Crystal & Space group & Case & Theory & Remark & Result \\
\hline
GaAl3B2As6 & P3m1 & Ge substituting for As (site 3 of 6), 1 in 24 & r2SCAN & - & cell parameter a 3.804 Å; c-axis length 18.95 Å; average bond length at the dopant site (4 nearest neighbors) 2.410 Å; per-atom volume change ΔV/V$_{0}$ -0.010 % \\
LuO2 & C2/m & - & HSE06 & - & shear modulus (VRH average) 78.94 GPa; isotropic Young's modulus in the Voigt–Reuss–Hill (VRH) scheme 204.8 GPa; Voigt-Reuss-Hill Poisson ratio ν$_{VRH}$ 0.297; polycrystalline longitudinal elastic wave velocity v$_{l}$ 5.402 km s⁻¹; v$_{t}$ (polycrystal) 2.900 km s⁻¹; θ$_{D}$ from elastic constants 418.7 K \\
Y$_{3}$C & - & (11$\bar{2}$0) slab, approx. thickness 7 Å, Lu instead of the outermost Y & HSE06 & - & calculated band gap 0.00 eV \\
Ti3In & Pmmn & - & PBEsol & - & V/N 17.5 Å3/atom \\
triclinic Re$_{2}$SSe$_{2}$Te & P$\bar{1}$ & ultrathin sheet, 2-layer & rev-vdW-DF2 & - & hole effective mass (harmonic mean over directions) 0.910 m_e \\
triclinic Ag$_{4}$Al$_{5}$ & P$\bar{1}$ & (010) face, 8.5 Å thick & HSEsol & doubtful: it includes the strain energy of another functional's geometry & E$_{surf}$ 1.00 J m-2 \\
monoclinic Fe$_{4}$Co$_{3}$Ni$_{3}$ & Pm & - & r²SCAN+rVV10 & - & DOS within ~0.4 eV of E$_{F}$ 0.807 states/eV per atom; spin polarization near the Fermi level -67.89 %; largest single-site spin moment (m$_{max}$) 2.958 Bohr magnetons \\
ZrGe2 & P6222 & - & PBEsol & - & DOS within ~0.4 eV of E$_{F}$ 0.435 states/eV per atom \\
orthorhombic HfZr$_{5}$Al$_{2}$N$_{2}$ & Amm2 & - & r2SCAN & - & V/N 17.4 Å3/atom \\
orthorhombic Zr$_{5}$TiZn$_{6}$ & Cmmm & (010) face, 13.8 Å thick & r2SCAN & - & WF 3.95 eV \\
tetragonal Ag$_{2}$BiSbF$_{8}$ & I4/mmm & - & r2SCAN & - & V/N 14.8 Å3/atom \\
rhombohedral Sr$_{2}$PdAl & R3m & (11$\bar{2}$0) face, 17.4 Å thick & HSE03 & - & calculated band gap 0.00 eV \\